We ran MACE-MPA-0 (machine-learned potential) on Hf2Si3C5 (I-4m2) and found that its bulk modulus is 178 GPa.
We ran DFT (PBEsol) on CaLa2AlO (calcium lanthanum aluminum oxide) (#123) and found that its bulk modulus is 67 GPa.
When ordered Zn0.5Hg0.5Se (#8) is calculated with Stillinger-Weber (force field), the bulk modulus is 58 GPa.
We ran PET-OMat-S (machine-learned potential) on Hf2Co (I4/mcm) and found that its bulk modulus is 133 GPa.
When L12 Ni3Ti is calculated with HSE06 hybrid DFT, the bulk modulus is 212 GPa.
When Y3PdZn2 (P4/mmm) is calculated with DFT (PBEsol), the bulk modulus is 76 GPa.
When PbCaAgLiBr6 (#146) is calculated with DFT (PBEsol), the bulk modulus is 27 GPa.
We ran DFT (PBEsol) on BaHfAs2 (barium hafnium arsenide) (#194) and found that its bulk modulus is 70 GPa.